DFT results

Task: estimate the HSE06 result for a N<sub>S</sub> center in CdGa<sub>4</sub>P<sub>4</sub>S (R3m, No. 160).
Answer: transition level above valence band (0/-1) 0.06 eV and transition level below conduction band (0/-1) 2.30 eV

Task: estimate the r2SCAN with HSE06 band edges result for an Al<sub>Zn</sub> center in sanmartinite (ZnWO<sub>4</sub>) (remark: further charges may be stable).
Answer: transition level above valence band (+1/0) 3.91 eV and transition level below conduction band (+1/0) 0.47 eV

Task: estimate the PBE0 result for a nearest-neighbor Sc<sub>Zr</sub>–Ti<sub>Zr</sub> pair in monoclinic ZrO<sub>2</sub> (P2<sub>1</sub>/c, No. 14) (remark: the host may rearrange around Sc_Zr–Ti_Zr(+1); the host may rearrange around Sc_Zr–Ti_Zr(+2)).
Answer: transition level above valence band (+2/+1) 0.69 eV

Q: What does r2SCAN with HSE06 band edges give for O vacancy in TaVO5 (P21/c) (site 4e at 0.01 0.52 0.26) (remark: further charges may be stable)?
A: The transition level above valence band (+2/+1) is 3.03 eV and the transition level below conduction band (+2/+1) is 0.58 eV.

Task: estimate the r2SCAN+rVV10 with HSE06 band edges result for a F<sub>Se</sub> center in Ga<sub>2</sub>TeSe<sub>4</sub> (I4/m, No. 87).
Answer: transition level above valence band (+1/-1) 1.18 eV and transition level below conduction band (+1/-1) 1.02 eV

Q: What does r2SCAN with HSE06 band edges give for an In<sub>Cd</sub> center in Cd<sub>2</sub>ZnS<sub>3</sub> (Imm2, No. 44)?
A: The transition level above valence band (+1/0) is 2.34 eV and the transition level below conduction band (+1/0) is 0.03 eV.

Q: What does r2SCAN with HSE06 band edges give for a Mg<sub>Sc</sub> center in Sc<sub>2</sub>WO<sub>6</sub> (P4<sub>2</sub>/mnm, No. 136) (remark: further charges may be stable)?
A: The transition level above valence band (0/-1) is 0.65 eV and the transition level below conduction band (0/-1) is 3.28 eV.

Task: estimate the HSE06 result for an O<sub>N</sub> center in BeAl<sub>2</sub>SiN<sub>4</sub> (I-42m, No. 121).
Answer: transition level above valence band (+1/0) 4.62 eV and transition level below conduction band (+1/0) 0.07 eV

Task: estimate the r2SCAN with HSE06 band edges result for a Mg<sub>Ca</sub> center in cotunnite-type CaF<sub>2</sub> (remark: further charges may be stable).
Answer: transition level above valence band (+1/0) 2.20 eV, transition level below conduction band (+1/0) 7.82 eV, transition level above valence band (0/-2) 9.26 eV and transition level below conduction band (0/-2) 0.76 eV

Q: What does PBE0 give for a Ga<sub>Hf</sub> center in ordered Hf<sub>0.5</sub>Zr<sub>0.5</sub>O<sub>2</sub> (Pc, No. 7) (chemically ordered alloy)?
A: The transition level above valence band (0/-1) is 1.24 eV.

Q: What does r2SCAN with HSE06 band edges give for a Ba<sub>Cs</sub> center in cubic perovskite CsCaF<sub>3</sub> (remark: further charges may be stable)?
A: The transition level above valence band (+1/0) is 8.19 eV and the transition level below conduction band (+1/0) is 1.05 eV.

Q: What does DD-RSH-CAM give for a C<sub>O</sub> center in La<sub>3</sub>ONS<sub>2</sub> (C2/m, No. 12) (remark: further charges may be stable)?
A: The transition level above valence band (+4/+2) is 2.17 eV, the transition level below conduction band (+4/+2) is 1.24 eV, the transition level above valence band (+2/+1) is 2.62 eV, the transition level below conduction band (+2/+1) is 0.80 eV, the transition level above valence band (+1/-2) is 2.75 eV and the transition level below conduction band (+1/-2) is 0.66 eV.

Task: estimate the DD-RSH-CAM result for a Mg<sub>i</sub> center in o-HfO<sub>2</sub> (Pca2<sub>1</sub>, No. 29) (remark: further charges may be stable).
Answer: transition level above valence band (+2/+1) 5.81 eV and transition level below conduction band (+2/+1) 1.37 eV

Task: estimate the r2SCAN with HSE06 band edges result for a Sn<sub>Ga</sub> center in OsGa<sub>3</sub> (P4<sub>2</sub>/mnm, No. 136) (Wyckoff 8j, x = 0.35, y = 0.35, z = 0.27) (remark: further charges may be stable).
Answer: transition level above valence band (+1/-1) 0.95 eV and transition level below conduction band (+1/-1) 0.20 eV

Q: What does DD-RSH-CAM give for a Si<sub>Al</sub> center in calcium ferrite-type MgAl<sub>2</sub>O<sub>4</sub> (Pnma, No. 62) (4c site (0.09, 0.25, 0.9))?
A: The transition level above valence band (+1/-1) is 7.62 eV and the transition level below conduction band (+1/-1) is 1.45 eV.

Q: What does PBE0 give for Mg on B's site next to Mg on B's site in h-BN (P63/mmc) (remark: Mg_B–Mg_B can rearrange into a lower defect)?
A: The transition level above valence band (0/-2) is 3.37 eV.